Calculations on ZrTe₅ in Cm with r²SCAN+rVV10 yield an electrons per atom (filled shells, Zr 4d) of 3.0, a band centre from the valence band top (filled shells, Zr 4d) of -2.53 eV, an electrons per atom (filled shells, Te 5s) of 1.9, a band centre from the valence band top (filled shells, Te 5s) of -11.17 eV, an electrons per atom (filled shells, Te 5p) of 4.1 and a band centre from the valence band top (filled shells, Te 5p) of -2.85 eV.
Calculations on VLaAs₃ in Pbcm with r2SCAN meta-GGA yield an electrons per atom (filled shells, La 5d) of 2.1, an electrons per atom (filled shells, La 4f) of 0.2, a band centre from the Fermi level (filled shells, La 4f) of -1.92 eV, an electrons per atom (filled shells, V 3d) of 3.9, a band centre from the Fermi level (filled shells, V 3d) of -1.97 eV and an electrons per atom (filled shells, As 4s) of 1.6.
Calculations on NiNbB₃ in Cmcm with r2SCAN meta-GGA yield an electrons per atom (filled shells, Nb 4d) of 4.1, a band centre from the Fermi level (filled shells, Nb 4d) of -4.54 eV, an electrons per atom (filled shells, Ni 3d) of 8.7, a band centre from the Fermi level (filled shells, Ni 3d) of -2.71 eV, an electrons per atom (filled shells, B 2p) of 2.5 and a band centre from the Fermi level (filled shells, B 2p) of -5.76 eV.
Calculations on RhCr₂B₂ in Immm with r2SCAN meta-GGA yield an electrons per atom (filled shells, Cr 3d) of 5.0, a band centre from the Fermi level (filled shells, Cr 3d) of -2.12 eV, an electrons per atom (filled shells, Rh 4d) of 8.1, a band centre from the Fermi level (filled shells, Rh 4d) of -3.77 eV, an electrons per atom (filled shells, B 2p) of 2.6 and a band centre from the Fermi level (filled shells, B 2p) of -4.71 eV.
Calculations on C₇H₁₆F₃NO₃S in P-1 with r²SCAN+rVV10 yield an electrons per atom (filled shells, C 2p) of 2.9, a band centre from the valence band top (filled shells, C 2p) of -3.70 eV, an electrons per atom (filled shells, H 1s) of 0.7, a band centre from the valence band top (filled shells, H 1s) of -4.34 eV, an electrons per atom (filled shells, O 2p) of 4.8 and a band centre from the valence band top (filled shells, O 2p) of -2.37 eV.
With r²SCAN+rVV10, we obtain for C₁₆H₁₂FeO₂Se in P-1 an electrons per atom (filled shells, Fe 3d) of 6.8, a band centre from the valence band top (filled shells, Fe 3d) of -2.57 eV, an electrons per atom (filled shells, H 1s) of 0.7, a band centre from the valence band top (filled shells, H 1s) of -6.75 eV, an electrons per atom (filled shells, C 2p) of 2.8 and a band centre from the valence band top (filled shells, C 2p) of -5.56 eV.
With r²SCAN+rVV10, we obtain for C3H10CdCl2O2S in Pna21 an electrons per atom (filled shells, Cd 4d) of 10, a band centre from the valence band top (filled shells, Cd 4d) of -6.37 eV, an electrons per atom (filled shells, H 1s) of 0.6, a band centre from the valence band top (filled shells, H 1s) of -5.08 eV, an electrons per atom (filled shells, C 2p) of 3.2 and a band centre from the valence band top (filled shells, C 2p) of -4.60 eV.
Calculations on Zn₃Rh₄Ge in R-3m with r2SCAN meta-GGA yield an electrons per atom (filled shells, Rh 4d) of 8.6, a band centre from the Fermi level (filled shells, Rh 4d) of -2.42 eV, an electrons per atom (filled shells, Zn 3d) of 10, a band centre from the Fermi level (filled shells, Zn 3d) of -7.07 eV, an electrons per atom (filled shells, Ge 4s) of 1.4 and a band centre from the Fermi level (filled shells, Ge 4s) of -9.81 eV.
Calculations on C₂₈H₂₆N₂Te₂ in P-1 with r²SCAN+rVV10 yield an electrons per atom (filled shells, Te 5s) of 1.8, a band centre from the valence band top (filled shells, Te 5s) of -10.05 eV, an electrons per atom (filled shells, Te 5p) of 3.6 and a band centre from the valence band top (filled shells, Te 5p) of -2.17 eV.
With r2SCAN meta-GGA, we obtain for ZnFeGe in Pmmm an electrons per atom (filled shells, Ge 4p) of 3.2 and a band centre from the Fermi level (filled shells, Ge 4p) of -3.77 eV.
Calculations on C₁₀H₁₈P₂Sn in C2/c with r²SCAN+rVV10 yield an electrons per atom (filled shells, P 3p) of 3.1, a band centre from the valence band top (filled shells, P 3p) of -2.74 eV, an electrons per atom (filled shells, H 1s) of 0.6 and a band centre from the valence band top (filled shells, H 1s) of -5.00 eV.
With r2SCAN meta-GGA, we obtain for IrLaSr₂O₆ in R-3 an electrons per atom (filled shells, La 5d) of 1.3, a band centre from the Fermi level (filled shells, La 5d) of -3.81 eV, an electrons per atom (filled shells, La 4f) of 0.3, a band centre from the Fermi level (filled shells, La 4f) of -2.79 eV, an electrons per atom (filled shells, Ir 5d) of 6.3 and a band centre from the Fermi level (filled shells, Ir 5d) of -4.57 eV.